DFT results

## ZrMnZnCu3 (space group R3m)
HSE06 results
remark: doubtful: it includes the strain energy of another functional's geometry
formation enthalpy: -0.12 eV atom⁻¹

## MgYRh4Sb2 (space group R-3m)
PBEsol results
formation enthalpy: -0.62 eV atom⁻¹